compound & case & theory & remark & shift of the vacuum level by the adsorbate (relative to the adsorbate-free surface) [eV] \\
\hline
α-cristobalite SiO2(101) with 4.9 single silanols per nm² & adsorbed product of the step O-Si(nPr)(OMe)2* + H → O-Si(OMe)2* + C3H8 (earlier: Si(nPr)(OMe)3 binds at O-H and loses OMe as MeOH), coverage 0.61 per nm² & r2SCAN on r2SCAN+rVV10 geometries & the product may have lower forms & -0.52 \\